Computed values

| Crystal | Symmetry | Case | Theory | Remark | Result |
|---|---|---|---|---|---|
| monoclinic Ge2SSe | P2_1/m | - | rVV10 | doubtful | conduction-band effective mass 0.31 m_0 |
| rhombohedral InGaAl2O6 | R3 | - | GW (G0W0@PBE) | - | calculated band gap Eg 5.2 eV |
| tetragonal Sr2MgIn3Ag2 | I4mm | - | r2SCAN | doubtful: it includes the strain energy of another functional's geometry | formation enthalpy -0.2 eV per atom |
| cubic Mg3CuO4 | Pm-3m | neutral copper vacancy defect, calculated in a cell of 32 atoms | r2SCAN | - | mean density of states in a window of roughly ±0.4 eV centred on EF 0.156 states/eV per atom |